Relaxed structures from a DFT study of N on O's site near the interface of Al2O3 on GaN(0001)

They can include metastable forms and reference structures, such as a clean host or a free molecule. Learned potentials proposed many of the starting structures, and made any amorphous part.

A periodic cell (Al52Ga75H4N76O78, charge +1), relaxed in r2SCAN:
285
Lattice="11.4785 0 0 -0.4415 11.47 0 -0.3313 -0.3754 23.6772" pbc="T T T"
N 7.864 5.496 0.044
N 0.796 10.086 0.037
N 8.742 2.456 0.11
N 2.527 4.003 0.089
N 10.954 4.786 0.119
N 6.542 0.171 0.233
N 0.339 1.686 0.191
N 4.751 6.263 0.167
N 1.687 7.06 0.25
N 6.965 8.55 0.153
N 3.907 9.364 0.192
N 10.049 7.829 0.288
N 9.158 10.884 0.288
Ga 5.162 1.484 0.671
Ga 2.161 2.192 0.7
Ga 7.358 3.737 0.669
Ga 4.314 4.469 0.749
Ga 2.546 10.626 0.739
Ga 8.304 0.731 0.845
Ga 10.477 3.009 0.759
Ga 1.223 5.242 0.796
Ga 9.579 6.003 0.797
Ga 6.557 6.748 0.767
Ga 3.484 7.571 0.811
Ga 0.345 8.356 0.826
Ga 5.672 9.826 0.821
Ga 10.969 11.335 0.792
Ga 8.688 9.079 0.88
N 5.189 1.44 2.667
N 2.116 2.2 2.675
N 10.507 2.971 2.718
N 7.4 3.727 2.676
N 4.31 4.489 2.716
N 1.231 5.262 2.743
N 6.534 6.785 2.732
N 2.544 10.621 2.709
N 10.959 11.373 2.739
N 8.292 0.691 2.777
N 9.617 6.013 2.752
N 3.441 7.561 2.753
N 0.359 8.329 2.766
N 8.728 9.088 2.807
N 5.653 9.854 2.762
Ga 3.437 0.933 3.34
Ga 5.646 3.213 3.33
Ga 6.513 0.183 3.364
Ga 0.358 1.695 3.356
Ga 8.733 2.483 3.365
Ga 2.552 3.973 3.357
Ga 10.947 4.746 3.384
Ga 7.846 5.496 3.356
Ga 4.767 6.27 3.355
Ga 1.677 7.041 3.39
Ga 10.065 7.8 3.385
Ga 6.962 8.565 3.401
Ga 3.874 9.354 3.366
Ga 0.8 10.11 3.399
Ga 9.185 10.881 3.392
N 6.521 0.18 5.316
N 3.427 0.934 5.303
N 0.351 1.691 5.316
N 8.745 2.469 5.324
N 5.646 3.223 5.294
N 2.542 3.981 5.318
N 10.946 4.746 5.34
N 7.852 5.515 5.311
N 4.761 6.288 5.31
N 1.667 7.039 5.34
N 10.067 7.805 5.337
N 6.97 8.585 5.345
N 3.869 9.354 5.321
N 0.787 10.104 5.345
N 9.189 10.879 5.343
Ga 5.187 1.447 5.948
Ga 4.315 4.499 5.927
Ga 6.532 6.793 5.949
Ga -0.085 -0.084 5.993
Ga 8.291 0.681 5.958
Ga 2.106 2.2 5.975
Ga 10.512 2.962 5.981
Ga 7.409 3.736 5.95
Ga 1.227 5.258 5.99
Ga 9.614 6.023 5.965
Ga 3.433 7.566 5.952
Ga 0.347 8.32 5.987
Ga 8.749 9.09 5.971
Ga 5.636 9.868 5.956
Ga 2.547 10.628 5.975
N -0.068 -0.096 7.948
N 8.297 0.666 7.909
N 5.178 1.448 7.894
N 2.101 2.198 7.935
N 10.524 2.948 7.941
N 7.419 3.736 7.898
N 4.316 4.508 7.87
N 9.612 6.018 7.913
N 6.544 6.809 7.892
N 3.429 7.57 7.899
N 0.352 8.31 7.938
N 8.77 9.087 7.919
N 5.634 9.877 7.902
N 2.538 10.627 7.923
N 1.222 5.256 7.96
Ga 8.743 2.447 8.543
Ga 5.64 3.232 8.506
Ga 4.772 6.296 8.494
Ga 6.984 8.611 8.513
Ga 3.868 9.357 8.544
Ga 6.518 0.196 8.552
Ga 3.427 0.929 8.59
Ga 0.357 1.667 8.637
Ga 2.576 3.973 8.552
Ga 10.909 4.745 8.583
Ga 7.849 5.524 8.558
Ga 1.681 7.052 8.58
Ga 10.072 7.783 8.588
Ga 0.796 10.079 8.615
Ga 9.2 10.876 8.576
N 5.635 3.258 10.427
N 4.783 6.32 10.414
N 6.993 8.666 10.441
N 6.494 0.244 10.493
N 3.402 0.93 10.542
N 8.742 2.45 10.477
N 2.603 3.974 10.511
N 7.819 5.534 10.514
N 10.075 7.753 10.537
N 3.855 9.372 10.481
N 9.221 10.887 10.517
N 0.354 1.64 10.631
N 10.877 4.744 10.553
N 1.7 7.03 10.558
N 0.806 10.02 10.573
Ga 1.225 5.218 11.009
Ga 10.475 2.93 11.147
Ga 7.395 3.723 11.053
Ga 4.377 4.558 11.082
Ga 6.514 6.868 11.071
Ga 3.488 7.585 11.1
Ga 8.776 9.111 11.091
Ga 5.635 9.92 11.062
Ga 8.282 0.668 11.177
Ga 5.159 1.52 11.164
Ga 2.129 2.218 11.232
Ga 2.54 10.616 11.21
Ga 9.537 6.022 11.281
Ga 0.342 8.241 11.26
Ga -0.51 11.277 11.293
H 8.309 0.6 12.709
O 1.101 5.041 12.837
O 6.587 7.394 12.825
O 4.838 1.914 12.934
O 7.32 3.384 12.872
O 4.757 4.776 12.922
O 3.868 7.5 12.9
O 9.079 8.963 12.913
O 5.333 9.994 12.874
O 1.833 2.473 13.073
O 10.386 3.012 13.074
O 9.03 6.133 13.127
O -0.253 10.726 13.077
O 2.557 10.853 13.088
O 0.236 7.87 13.164
Al 5.6 3.307 13.746
Al 8.144 7.678 13.665
Al 0.486 3.612 13.8
Al 5.298 8.373 13.812
Al 8.72 2.907 13.888
Al 4.01 6.062 13.944
Al 0.835 6.389 13.943
Al 4.171 10.908 13.925
Al 10.567 9.214 14.068
Al 1.124 11.185 14.285
Al 2.795 2.434 14.591
O 8.643 1.331 14.742
O -0.301 5.239 14.813
O 2.406 6.183 14.791
Al 9.331 5.739 14.914
O 6.972 8.621 14.851
O 5.521 0.475 15.015
O 4.109 3.6 15.002
O 4.262 9.432 14.971
O 0.387 0.816 15.146
O 5.095 6.861 15.05
O 9.666 7.622 15.095
O 3.014 0.767 15.229
O 6.653 2.983 15.219
O 8.996 4.007 15.193
O 0.677 9.693 15.221
O 9.43 10.24 15.203
Al 10.12 0.492 15.364
O 1.306 3.173 15.398
Al 7.019 1.175 15.594
O 7.527 5.932 15.623
Al 7.959 9.636 15.955
Al 6.512 7.312 16.124
Al 7.471 4.217 16.295
Al 4.495 0.849 16.506
Al -0.212 4.965 16.614
Al 2.368 6.438 16.565
O 7.245 11.093 16.561
Al 0.585 1.937 16.651
Al 4.362 3.96 16.735
Al 4.087 9.174 16.674
N 2.534 8.241 16.809
O 10.302 1.354 16.876
O 9.704 5.806 16.947
Al 0.967 9.224 16.896
O 0.73 6.302 17.035
Al 9.644 7.596 17.022
O 7.99 8.256 17.075
O 6.15 1.456 17.203
O 3.809 2.369 17.28
O 5.366 8.073 17.349
O 5.937 4.531 17.368
O 3.254 5.185 17.442
O 10.777 8.908 17.433
O -0.118 3.473 17.528
O 3.991 10.78 17.469
O 8.5 3.8 17.78
Al 9.58 2.448 18.037
Al 7.14 0.379 18.084
O 1.498 1.381 18.115
O 1.56 9.897 18.513
Al 9.059 5.348 18.694
O 8.482 1.192 18.78
Al 3.294 2.328 18.967
O 9.71 7.211 18.988
Al 5.076 7.678 19.052
Al 10.264 9.293 19.119
Al 1.516 0.002 19.245
Al 5.894 4.644 19.195
O 2.114 3.668 19.349
O 5.899 10.807 19.261
O -0.638 11.008 19.334
Al 0.294 3.449 19.409
Al 2.934 5.309 19.375
O 4.656 6.016 19.437
O 3.745 8.815 19.406
O 8.673 10.112 19.358
Al 4.082 10.665 19.356
O 10.559 2.171 19.54
O 10.695 4.938 19.471
O 1.696 6.64 19.493
O 3.388 0.623 19.62
Al 1.941 8.446 19.644
Al 9.847 0.486 19.688
O 4.798 3.283 19.667
O 7.535 5.208 19.707
Al -0.179 6.651 19.794
O 6.492 8.098 19.945
Al 7.1 9.695 19.872
O 0.114 8.495 20.073
O 1.571 -0.26 21.162
O 0.535 3.611 21.328
O 3.049 5.122 21.307
O 3.975 10.622 21.325
O 9.31 0.619 21.424
O 6.721 2.081 21.352
Al 5.234 2.944 21.549
O 5.808 4.768 21.54
O 2.038 8.664 21.469
O 3.411 2.291 21.571
O 8.956 3.853 21.587
Al 7.603 5.129 21.641
O 10.792 6.317 21.552
O 7.235 9.757 21.645
Al 3.169 0.463 21.676
O 8.022 6.917 21.729
O 10.027 9.259 21.743
O 4.825 7.645 21.753
Al 0.472 9.594 21.757
Al 8.343 2.127 21.891
Al 2.234 3.639 21.874
Al 10.604 4.52 21.903
Al 6.629 8.065 21.883
Al 4.478 5.896 21.972
Al 3.662 9.006 22.011
Al 9.635 7.52 22.133
Al 8.761 10.469 22.144
H -0.01 1.289 22.846
H 6.246 -0.231 22.888
H 1.35 6.71 22.906
N 3.097 0.51 23.658
N 5.263 2.865 23.66

A periodic cell (Al52Ga75H4N76O78, charge +2, net moment 1 μB), relaxed in r2SCAN:
285
Lattice="11.4785 0 0 -0.4415 11.47 0 -0.3313 -0.3754 23.6772" pbc="T T T"
N 7.863 5.497 0.047
N 0.794 10.087 0.041
N 8.739 2.458 0.109
N 2.526 4.003 0.086
N 10.952 4.788 0.115
N 6.54 0.172 0.232
N 0.336 1.687 0.189
N 4.751 6.262 0.164
N 1.686 7.061 0.249
N 6.965 8.551 0.155
N 3.907 9.365 0.196
N 10.047 7.83 0.289
N 9.155 10.886 0.288
Ga 5.158 1.485 0.666
Ga 2.159 2.192 0.694
Ga 7.354 3.739 0.664
Ga 4.31 4.471 0.744
Ga 2.543 10.627 0.737
Ga 8.301 0.733 0.841
Ga 10.474 3.012 0.753
Ga 1.22 5.243 0.789
Ga 9.578 6.005 0.793
Ga 6.554 6.75 0.764
Ga 3.483 7.571 0.808
Ga 0.342 8.357 0.823
Ga 5.671 9.828 0.819
Ga 10.966 11.337 0.789
Ga 8.686 9.081 0.877
N 5.188 1.44 2.666
N 2.115 2.199 2.673
N 10.507 2.972 2.715
N 7.4 3.727 2.675
N 4.309 4.489 2.713
N 1.231 5.262 2.74
N 6.533 6.785 2.731
N 2.543 10.62 2.709
N 10.959 11.374 2.739
N 8.291 0.691 2.775
N 9.618 6.014 2.751
N 3.44 7.56 2.752
N 0.359 8.328 2.766
N 8.728 9.089 2.807
N 5.653 9.854 2.762
Ga 3.437 0.932 3.338
Ga 5.646 3.211 3.327
Ga 6.514 0.183 3.363
Ga 0.358 1.695 3.354
Ga 8.735 2.482 3.363
Ga 2.552 3.971 3.354
Ga 10.948 4.745 3.381
Ga 7.848 5.495 3.353
Ga 4.768 6.269 3.353
Ga 1.678 7.039 3.389
Ga 10.066 7.799 3.384
Ga 6.963 8.565 3.399
Ga 3.874 9.353 3.365
Ga 0.8 10.109 3.397
Ga 9.186 10.882 3.39
N 6.521 0.181 5.314
N 3.426 0.935 5.301
N 0.351 1.692 5.315
N 8.746 2.469 5.321
N 5.646 3.223 5.29
N 2.542 3.981 5.316
N 10.947 4.747 5.338
N 7.853 5.516 5.308
N 4.761 6.288 5.308
N 1.666 7.039 5.339
N 10.067 7.806 5.336
N 6.97 8.586 5.343
N 3.869 9.354 5.319
N 0.787 10.104 5.344
N 9.19 10.88 5.342
Ga 5.186 1.449 5.947
Ga 7.408 3.738 5.948
Ga 4.314 4.5 5.926
Ga 6.531 6.795 5.948
Ga -0.085 -0.081 5.993
Ga 8.291 0.683 5.958
Ga 2.104 2.202 5.976
Ga 10.511 2.963 5.981
Ga 1.226 5.26 5.991
Ga 9.613 6.024 5.965
Ga 3.432 7.567 5.952
Ga 0.346 8.321 5.988
Ga 8.748 9.093 5.971
Ga 5.635 9.87 5.956
Ga 2.546 10.63 5.975
N -0.065 -0.097 7.947
N 8.3 0.665 7.907
N 5.18 1.447 7.891
N 2.103 2.197 7.934
N 10.527 2.947 7.94
N 7.422 3.735 7.894
N 4.317 4.508 7.867
N 9.615 6.017 7.912
N 6.546 6.808 7.889
N 3.431 7.569 7.897
N 0.354 8.309 7.938
N 8.773 9.086 7.917
N 5.636 9.876 7.9
N 2.54 10.627 7.922
N 1.224 5.255 7.958
Ga 8.746 2.446 8.545
Ga 5.645 3.231 8.505
Ga 4.776 6.294 8.495
Ga 6.988 8.609 8.515
Ga 3.87 9.355 8.547
Ga 6.521 0.196 8.553
Ga 3.43 0.928 8.593
Ga 0.36 1.666 8.643
Ga 2.58 3.972 8.556
Ga 10.913 4.743 8.587
Ga 7.853 5.522 8.56
Ga 1.685 7.05 8.584
Ga 10.075 7.781 8.592
Ga 0.799 10.077 8.62
Ga 9.203 10.874 8.578
N 5.639 3.26 10.422
N 4.786 6.319 10.411
N 6.996 8.665 10.438
N 6.497 0.244 10.489
N 3.404 0.93 10.541
N 8.746 2.447 10.476
N 2.606 3.974 10.511
N 7.822 5.533 10.511
N 10.078 7.751 10.537
N 3.857 9.371 10.479
N 9.226 10.884 10.516
N 0.358 1.64 10.631
N 10.88 4.744 10.552
N 1.702 7.029 10.557
N 0.811 10.018 10.574
Ga 1.226 5.218 11.015
Ga 7.397 3.724 11.056
Ga 4.379 4.558 11.088
Ga 6.516 6.869 11.076
Ga 3.489 7.585 11.105
Ga 8.777 9.112 11.098
Ga 5.638 9.921 11.066
Ga 8.283 0.67 11.181
Ga 5.159 1.524 11.166
Ga 2.132 2.219 11.242
Ga 10.476 2.931 11.155
Ga 2.542 10.617 11.219
Ga 9.538 6.022 11.289
Ga 0.343 8.242 11.268
Ga -0.508 11.28 11.301
H 8.322 0.585 12.711
O 1.104 5.042 12.839
O 6.593 7.393 12.826
O 4.832 1.933 12.924
O 7.323 3.383 12.87
O 4.762 4.782 12.92
O 3.871 7.497 12.899
O 9.085 8.962 12.914
O 5.341 9.989 12.871
O 1.832 2.476 13.077
O 10.385 3.015 13.074
O 9.035 6.132 13.127
O -0.248 10.728 13.075
O 2.564 10.855 13.091
O 0.238 7.87 13.161
Al 5.601 3.313 13.748
Al 8.148 7.678 13.671
Al 0.484 3.615 13.807
Al 5.304 8.37 13.817
Al 8.718 2.909 13.894
Al 4.011 6.062 13.949
Al 0.835 6.391 13.945
Al 4.178 10.892 13.93
Al 10.572 9.218 14.076
Al 1.126 11.189 14.293
Al 2.793 2.438 14.597
O 8.641 1.329 14.738
O -0.299 5.241 14.815
O 2.406 6.195 14.796
Al 9.333 5.739 14.916
O 6.974 8.619 14.851
O 5.515 0.483 15.006
O 4.109 3.609 15
O 4.263 9.423 14.968
O 0.382 0.822 15.144
O 5.098 6.858 15.052
O 9.667 7.621 15.095
O 3.006 0.77 15.233
O 6.658 2.987 15.216
O 9.003 4.007 15.198
O 0.678 9.688 15.215
O 9.429 10.241 15.203
Al 10.118 0.494 15.365
O 1.306 3.179 15.402
Al 7.015 1.174 15.59
O 7.532 5.933 15.62
Al 7.958 9.637 15.957
Al 6.515 7.309 16.126
Al 7.475 4.218 16.296
Al 4.494 0.851 16.499
Al -0.214 4.964 16.617
Al 2.364 6.416 16.569
O 7.24 11.093 16.559
Al 0.582 1.938 16.652
Al 4.368 3.959 16.734
Al 4.108 9.182 16.669
N 2.536 8.242 16.791
O 10.3 1.353 16.879
Al 0.952 9.238 16.892
O 9.704 5.807 16.952
O 0.731 6.299 17.044
Al 9.64 7.596 17.023
O 7.988 8.256 17.077
O 6.147 1.458 17.198
O 3.807 2.369 17.272
O 5.939 4.535 17.366
O 3.259 5.181 17.449
O 5.365 8.07 17.351
O 10.771 8.909 17.433
O -0.12 3.473 17.533
O 3.991 10.78 17.465
O 8.498 3.8 17.784
Al 9.576 2.446 18.04
Al 7.135 0.382 18.082
O 1.502 1.382 18.116
O 1.562 9.884 18.506
Al 9.058 5.347 18.696
O 8.478 1.19 18.783
Al 3.277 2.321 18.953
O 9.711 7.214 18.993
Al 5.076 7.678 19.055
Al 10.26 9.29 19.122
Al 1.515 -0.006 19.241
Al 5.892 4.643 19.19
O 5.896 10.807 19.258
O -0.638 11.006 19.329
Al 0.29 3.446 19.411
O 2.11 3.667 19.355
Al 2.933 5.306 19.38
O 4.655 6.016 19.445
O 3.738 8.81 19.397
O 8.672 10.112 19.368
Al 4.08 10.662 19.353
O 10.556 2.168 19.542
O 10.691 4.936 19.483
O 1.699 6.646 19.488
O 3.385 0.619 19.619
Al 9.846 0.484 19.687
O 4.791 3.283 19.662
O 7.531 5.21 19.707
Al 1.937 8.448 19.663
Al -0.178 6.652 19.795
O 6.49 8.101 19.948
Al 7.096 9.699 19.874
O 0.113 8.498 20.082
O 1.57 -0.266 21.16
O 0.531 3.605 21.332
O 3.044 5.123 21.309
O 3.975 10.619 21.324
O 9.31 0.621 21.426
O 6.714 2.076 21.357
Al 5.227 2.943 21.533
O 5.806 4.764 21.543
O 2.036 8.662 21.482
O 3.411 2.289 21.573
O 8.95 3.854 21.587
Al 7.6 5.13 21.632
O 10.795 6.321 21.556
O 7.228 9.759 21.649
Al 3.168 0.461 21.666
O 8.02 6.917 21.733
O 10.025 9.26 21.75
O 4.824 7.646 21.756
Al 0.467 9.594 21.757
Al 8.34 2.127 21.883
Al 2.231 3.636 21.865
Al 10.601 4.522 21.89
Al 6.628 8.066 21.878
Al 4.478 5.896 21.964
Al 3.663 9.007 22.012
Al 9.633 7.521 22.13
Al 8.757 10.471 22.14
H -0.013 1.29 22.844
H 6.243 -0.23 22.887
H 1.348 6.712 22.905
N 3.095 0.509 23.657
N 5.261 2.864 23.661

A periodic cell (Al52Ga75H4N76O78, charge +1, net moment 2 μB), relaxed in r2SCAN:
285
Lattice="11.4785 0 0 -0.4415 11.47 0 -0.3313 -0.3754 23.6772" pbc="T T T"
N 7.864 5.496 0.044
N 0.795 10.087 0.04
N 8.742 2.455 0.109
N 2.527 4.003 0.088
N 10.955 4.786 0.12
N 6.542 0.171 0.233
N 0.339 1.686 0.19
N 4.751 6.263 0.166
N 6.965 8.55 0.153
N 3.907 9.365 0.197
N 1.687 7.06 0.251
N 10.049 7.829 0.288
N 9.157 10.884 0.288
Ga 5.162 1.484 0.67
Ga 2.161 2.191 0.699
Ga 7.358 3.737 0.668
Ga 4.314 4.468 0.749
Ga 2.545 10.627 0.741
Ga 8.304 0.731 0.845
Ga 10.477 3.009 0.759
Ga 1.223 5.242 0.796
Ga 9.579 6.003 0.797
Ga 6.557 6.748 0.767
Ga 3.485 7.57 0.813
Ga 0.344 8.356 0.827
Ga 5.674 9.826 0.823
Ga 10.968 11.336 0.793
Ga 8.688 9.078 0.88
N 5.189 1.441 2.666
N 2.116 2.2 2.674
N 10.507 2.972 2.717
N 7.4 3.728 2.675
N 4.31 4.489 2.715
N 1.231 5.263 2.743
N 6.534 6.786 2.732
N 2.544 10.621 2.71
N 10.958 11.374 2.74
N 8.292 0.691 2.777
N 9.617 6.014 2.752
N 3.441 7.561 2.755
N 0.359 8.329 2.767
N 8.728 9.088 2.807
N 5.653 9.854 2.763
Ga 3.437 0.934 3.34
Ga 5.646 3.214 3.329
Ga 6.513 0.184 3.364
Ga 0.358 1.696 3.356
Ga 8.733 2.484 3.365
Ga 2.552 3.974 3.357
Ga 10.947 4.747 3.383
Ga 7.846 5.497 3.356
Ga 4.767 6.271 3.355
Ga 1.677 7.042 3.391
Ga 10.065 7.8 3.386
Ga 6.962 8.566 3.401
Ga 3.874 9.355 3.367
Ga 0.8 10.11 3.399
Ga 9.185 10.882 3.392
N 6.521 0.181 5.315
N 3.427 0.935 5.302
N 0.351 1.692 5.316
N 8.745 2.47 5.323
N 5.646 3.224 5.292
N 2.542 3.982 5.318
N 10.947 4.747 5.339
N 7.852 5.516 5.31
N 4.762 6.289 5.31
N 1.667 7.04 5.341
N 10.067 7.806 5.338
N 6.97 8.586 5.345
N 3.869 9.355 5.321
N 0.787 10.105 5.345
N 9.19 10.88 5.343
Ga 5.187 1.448 5.948
Ga 7.409 3.738 5.95
Ga 4.315 4.5 5.926
Ga 6.532 6.794 5.949
Ga -0.085 -0.082 5.993
Ga 8.291 0.682 5.958
Ga 2.106 2.201 5.975
Ga 10.512 2.963 5.98
Ga 1.227 5.259 5.99
Ga 9.614 6.024 5.965
Ga 3.434 7.567 5.952
Ga 0.347 8.321 5.987
Ga 8.749 9.092 5.971
Ga 5.636 9.87 5.957
Ga 2.547 10.63 5.975
N -0.067 -0.095 7.948
N 8.298 0.668 7.908
N 5.179 1.45 7.893
N 2.102 2.199 7.934
N 10.525 2.949 7.94
N 7.42 3.737 7.896
N 4.316 4.51 7.869
N 9.613 6.019 7.913
N 6.545 6.811 7.891
N 3.43 7.572 7.899
N 0.353 8.311 7.939
N 8.771 9.088 7.918
N 5.635 9.878 7.902
N 2.539 10.629 7.923
N 1.222 5.257 7.959
Ga 8.743 2.449 8.543
Ga 5.641 3.233 8.505
Ga 4.773 6.296 8.494
Ga 6.985 8.612 8.514
Ga 3.869 9.359 8.545
Ga 6.519 0.199 8.552
Ga 3.428 0.93 8.59
Ga 0.358 1.668 8.638
Ga 2.577 3.974 8.552
Ga 10.91 4.745 8.583
Ga 7.85 5.524 8.558
Ga 1.683 7.053 8.581
Ga 10.073 7.784 8.588
Ga 0.797 10.08 8.616
Ga 9.2 10.877 8.576
N 5.637 3.26 10.425
N 4.784 6.321 10.413
N 6.995 8.666 10.439
N 6.495 0.246 10.492
N 3.403 0.931 10.542
N 8.743 2.451 10.476
N 2.604 3.975 10.511
N 7.82 5.535 10.513
N 10.076 7.753 10.536
N 3.856 9.374 10.481
N 9.222 10.887 10.516
N 0.355 1.642 10.63
N 10.879 4.745 10.552
N 1.701 7.031 10.558
N 0.809 10.021 10.574
Ga 1.226 5.219 11.009
Ga 10.475 2.931 11.147
Ga 7.396 3.724 11.053
Ga 4.379 4.559 11.083
Ga 6.515 6.869 11.07
Ga 3.49 7.586 11.099
Ga 8.777 9.112 11.091
Ga 5.638 9.921 11.06
Ga 8.283 0.67 11.177
Ga 5.159 1.524 11.164
Ga 2.13 2.219 11.233
Ga 2.542 10.618 11.214
Ga 9.538 6.022 11.28
Ga 0.343 8.243 11.259
Ga -0.509 11.279 11.292
H 8.316 0.604 12.709
O 1.102 5.042 12.838
O 6.589 7.39 12.826
O 4.831 1.928 12.928
O 7.32 3.386 12.872
O 4.755 4.779 12.923
O 3.868 7.501 12.899
O 9.081 8.964 12.913
O 5.344 9.989 12.871
O 1.831 2.475 13.074
O 10.385 3.014 13.074
O 9.033 6.133 13.127
O -0.25 10.728 13.074
O 2.564 10.858 13.093
O 0.235 7.872 13.162
Al 5.599 3.312 13.745
Al 8.146 7.678 13.663
Al 0.485 3.612 13.8
Al 5.301 8.37 13.811
Al 8.719 2.908 13.889
Al 4.009 6.065 13.944
Al 0.832 6.391 13.94
Al 4.182 10.893 13.924
Al 10.57 9.22 14.067
Al 1.124 11.19 14.287
Al 2.793 2.438 14.591
O 8.638 1.332 14.744
O -0.303 5.244 14.815
O 2.403 6.195 14.794
Al 9.33 5.739 14.912
O 6.973 8.617 14.851
O 5.511 0.481 15.012
O 4.107 3.604 15.006
O 4.262 9.424 14.966
O 0.379 0.825 15.137
O 5.095 6.857 15.052
O 9.664 7.62 15.097
O 3 0.775 15.241
O 6.651 2.986 15.22
O 8.999 4.006 15.196
O 0.679 9.693 15.216
O 9.429 10.24 15.203
Al 10.116 0.494 15.361
O 1.304 3.181 15.399
Al 7.011 1.175 15.591
O 7.528 5.93 15.625
Al 7.958 9.634 15.954
Al 6.513 7.309 16.123
Al 7.473 4.215 16.297
Al 4.488 0.851 16.502
Al 0.583 1.934 16.647
Al -0.216 4.961 16.614
Al 2.364 6.414 16.566
O 7.237 11.089 16.558
Al 4.37 3.956 16.737
Al 4.106 9.181 16.666
N 2.534 8.24 16.789
O 10.301 1.347 16.877
Al 0.951 9.241 16.891
O 9.704 5.806 16.953
O 0.732 6.292 17.047
Al 9.639 7.595 17.021
O 7.987 8.255 17.076
O 6.147 1.455 17.202
O 3.81 2.369 17.284
O 5.365 8.07 17.35
O 5.941 4.53 17.372
O 3.261 5.182 17.447
O 10.772 8.907 17.434
O -0.122 3.468 17.528
O 3.989 10.778 17.465
O 8.501 3.797 17.782
Al 9.58 2.444 18.037
Al 7.138 0.378 18.081
O 1.494 1.373 18.11
O 1.562 9.883 18.506
Al 9.06 5.345 18.695
O 8.481 1.187 18.779
Al 3.296 2.327 18.972
O 9.712 7.215 18.993
Al 5.076 7.677 19.054
Al 10.259 9.283 19.125
Al 1.514 -0.006 19.24
Al 5.896 4.643 19.2
O 2.113 3.666 19.348
O 5.896 10.805 19.258
O -0.638 11 19.334
Al 0.293 3.445 19.409
Al 2.936 5.306 19.38
O 4.657 6.015 19.44
O 3.737 8.808 19.391
O 8.671 10.109 19.359
Al 4.08 10.66 19.354
O 10.559 2.166 19.541
O 10.697 4.938 19.47
O 1.702 6.645 19.488
O 3.386 0.617 19.617
Al 9.847 0.481 19.686
O 4.798 3.283 19.669
O 7.538 5.208 19.709
Al 1.938 8.448 19.664
Al -0.177 6.649 19.794
O 6.491 8.099 19.947
Al 7.098 9.696 19.874
O 0.115 8.493 20.08
O 1.572 -0.267 21.158
O 0.535 3.609 21.328
O 3.048 5.12 21.307
O 3.973 10.616 21.321
O 9.31 0.617 21.423
O 6.723 2.081 21.351
O 5.809 4.769 21.539
O 2.039 8.662 21.48
O 3.409 2.288 21.566
Al 5.235 2.943 21.551
O 8.957 3.853 21.586
Al 7.604 5.129 21.644
O 10.793 6.316 21.552
O 7.232 9.758 21.646
Al 3.168 0.46 21.674
O 8.022 6.918 21.73
O 10.025 9.258 21.743
O 4.824 7.645 21.752
Al 0.469 9.595 21.763
Al 8.344 2.126 21.89
Al 2.233 3.636 21.874
Al 10.605 4.519 21.904
Al 6.629 8.066 21.884
Al 4.479 5.896 21.973
Al 3.663 9.006 22.02
Al 9.636 7.519 22.134
Al 8.759 10.469 22.145
H -0.011 1.288 22.846
H 6.247 -0.232 22.888
H 1.35 6.711 22.907
N 3.096 0.509 23.656
N 5.263 2.865 23.657
